{"compound": "Ag2Zn", "space_group": "I4/mmm", "system": "+2.4% biaxial strain in the (100) plane", "method": "optB88-vdW", "remark": "doubtful: the differences between the cells may be largely numerical noise or rounding", "wavenumber of the lowest-lying optical phonon at the Brillouin zone centre (negative if imaginary) [cm⁻¹]": 69.13}
{"compound": "Zr2CuZn", "space_group": "P4/mmm", "method": "DFT-r2SCAN", "wavenumber of the lowest-lying optical phonon at the Brillouin zone centre (negative if imaginary) [cm⁻¹]": 109.8}
{"compound": "Sn3GeS2Se6", "space_group": "P3m1", "method": "optB88-vdW", "wavenumber of the lowest-lying optical phonon at the Brillouin zone centre (negative if imaginary) [cm⁻¹]": 14.36}
{"compound": "Ta2Nb2GeSi", "space_group": "P4mm", "method": "DFT-HSE06", "wavenumber of the lowest-lying optical phonon at the Brillouin zone centre (negative if imaginary) [cm⁻¹]": 71.85}
{"compound": "Cs2KRbPt2C4", "space_group": "Cm", "system": "-3% biaxial strain in the (010) plane, other dimensions held", "method": "DFT-r2SCAN", "wavenumber of the lowest-lying optical phonon at the Brillouin zone centre (negative if imaginary) [cm⁻¹]": -25.09}
{"compound": "Li2NaAuO", "space_group": "P4/mmm", "method": "SOGGA11", "wavenumber of the lowest-lying optical phonon at the Brillouin zone centre (negative if imaginary) [cm⁻¹]": -31.86}
{"compound": "Ag4RhCu", "space_group": "I422", "system": "on the lattice of Mg4RhCu", "method": "DFT-r2SCAN", "wavenumber of the lowest-lying optical phonon at the Brillouin zone centre (negative if imaginary) [cm⁻¹]": 24.06}
{"compound": "ZrTiZn4", "space_group": "F-43m", "system": "+2.25% biaxial strain in the (001) plane", "method": "DFT-r2SCAN", "wavenumber of the lowest-lying optical phonon at the Brillouin zone centre (negative if imaginary) [cm⁻¹]": 101.5}
{"compound": "RhIn2", "space_group": "I4/mcm", "method": "SevenNet-0 (machine-learned potential)", "wavenumber of the lowest-lying optical phonon at the Brillouin zone centre (negative if imaginary) [cm⁻¹]": 52.11}
{"compound": "La2CuAl3", "space_group": "Cm", "method": "MACE-MPA-0 (machine-learned potential)", "wavenumber of the lowest-lying optical phonon at the Brillouin zone centre (negative if imaginary) [cm⁻¹]": 55.85}
{"compound": "CdZn4S5", "space_group": "R3m", "method": "DFT-r2SCAN", "wavenumber of the lowest-lying optical phonon at the Brillouin zone centre (negative if imaginary) [cm⁻¹]": 37.79}
{"compound": "In5NP3As", "space_group": "R3m", "method": "DFT-PBEsol", "wavenumber of the lowest-lying optical phonon at the Brillouin zone centre (negative if imaginary) [cm⁻¹]": 32.55}